the gas-phase reaction TaBr5 + H2 → TaHBr4 + HBr was studied in transition-state theory on r2SCAN-D4//PBE0-D3(BJ) (remark: not checked against measurements; the saddle lies below the separated products), where its base-10 logarithm of the per-molecule reaction rate in s⁻¹ at 200 °C and p(co-reactant) = 100 Pa equals -7.5, its base-10 logarithm of the per-molecule reaction rate in s⁻¹ at 300 °C and p(co-reactant) = 100 Pa equals -5.5 and its base-10 logarithm of the per-molecule reaction rate in s⁻¹ at 400 °C and p(co-reactant) = 100 Pa equals -4.1.
Within B3LYP-D4/C-PCM, the second transition state in the aqueous cleavage of the B-O bond of [B(OH)3-OSiH3]⁻ (a cluster model of borosilicate glass) by HF2⁻ (3 further explicit waters, etchant at 1 mol/L, dissociative path; at this point: B-F forms) (remark: continuum solvation is poor at so high a charge) is found to have a distance between the central B and the leaving O of 3.704 Å, a magnitude of the imaginary frequency ν‡ of 244 cm-1, a r(B–F, forming) of 1.931 Å and a bond angle between the attacking and departing groups of 38 °.
Within HISS, N on O's site in amorphous InGaZnO4 of low density (5.53 g/cm³) (at an O site originally bonded to Ga at 1.90 Å, In at 2.25 Å, In at 2.25 Å, In at 2.32 Å) (remark: a learned potential made the glass; not checked against measurements, and a related check on crystals missed; one site in one model) is found to have an energy of the oxygen vacancy filling reaction with half a molecule of N2 (defect charge 0 unfilled and -1 filled, Fermi level at the conduction band minimum, negative if favoured) of 1.62 eV and an energy of the oxygen vacancy filling reaction with half a molecule of N2 (defect charge +2 unfilled and -1 filled, Fermi level at the conduction band minimum, negative if favoured) of 0.29 eV.
Within harmonic transition-state theory on r2SCAN+rVV10//rev-vdW-DF2, AlH(N(CH3)3)* decomposition to AlH* and N(CH3)3* over Ru(0001) (remark: the same calculation in rev-vdW-DF2 missed its lab check on barriers) is found to have a lg(k_fwd/s⁻¹) at 200 °C of -0.8, a lg(k_fwd/s⁻¹) at 300 °C of 1.7, a lg(k_fwd/s⁻¹) at 400 °C of 3.4 and a log10 of the site-normalized backward rate constant in s⁻¹ at unit coverages, 300 °C of 5.8.